Cs₇Zn₁₂InSe₁₆ in P1, (101̄) surface by r2SCAN+rVV10 -> specific surface energy 0.4 J m-2
BaCuSi in P6₃/mmc, (112̄4) surface by r2SCAN+rVV10 -> specific surface energy 0.9 J m-2
ordered Ge₀.₂Si₀.₈C in I4̄, (310) surface by DFT-r2SCAN -> specific surface energy 3.4 J m-2
ZrTa2N4 in Cmcm, (130) surface by DFT-r2SCAN -> specific surface energy 1.7 J m-2
Cs₁₃LiMgGe₁₆ in P2₁/c, (021) surface by DFT-r2SCAN (remark: may be polar) -> specific surface energy 0.3 J m-2
La2Mo3S12 in P-421m, (201) surface by DFT-r2SCAN (remark: perhaps lowered by a distortion) -> specific surface energy 0.2 J m-2
ordered ZrFeGe₀.₅Si₀.₅ in Pmc2₁, (012) surface by DFT-r2SCAN -> specific surface energy 2.4 J m-2
OsSeS in P213, (100) surface by DFT-r2SCAN -> specific surface energy 1.3 J m-2
ordered CoGe₀.₅Si₀.₅ in P2₁, (110) surface, spin-paired calculation by DFT-r2SCAN -> specific surface energy 1.7 J m-2
LiAl₂TaW₂N₆ in C222₁, (130) surface by DFT-r2SCAN -> specific surface energy 2.6 J m-2
CaPoO₃ in Pna2₁, (010) surface by DFT-r2SCAN -> specific surface energy 0.8 J m-2
AgHgVO4 in Pnma, (210) surface by DFT-r2SCAN -> specific surface energy 0.4 J m-2
MoBe₂ in I4/mmm, (101) surface by DFT-r2SCAN -> specific surface energy 2.4 J m-2
TiTaBi in P4/nmm, (001) surface by DFT-r2SCAN -> specific surface energy 0.1 J m-2
LiCu3 in P63/mmc, (10-10) surface by DFT-r2SCAN -> specific surface energy 1.2 J m-2
ordered Ba₁.₅Ca₀.₅LaFe₃O₈ in P4mm, (110) surface by r2SCAN+U -> specific surface energy 1.2 J m-2
FePd in P4/mmm, (001) surface by DFT-r2SCAN -> specific surface energy 1.7 J m-2
La3Ni2RuAl3 in P-62m, (10-10) surface, no spin by DFT-r2SCAN -> specific surface energy 1.1 J m-2
Th2CuAl2Si3 in P3m1, (01-12) surface by DFT-r2SCAN -> specific surface energy 1.2 J m-2
Lu2MgO4 in Fd-3m, (210) surface by DFT-r2SCAN -> specific surface energy 1.5 J m-2
Bi₂OF₄ in C2/c, (110) surface by r2SCAN+rVV10 -> specific surface energy 0.5 J m-2
Ti₂Ir₃Al in C2/m, (100) surface by DFT-r2SCAN -> specific surface energy 2.3 J m-2
Y₇Pd₃ in P6₃mc, (202̄1) surface by DFT-r2SCAN -> specific surface energy 1.1 J m-2
Ac₂Pd₆Si in P4mm, (113) surface by DFT-r2SCAN -> specific surface energy 1.1 J m-2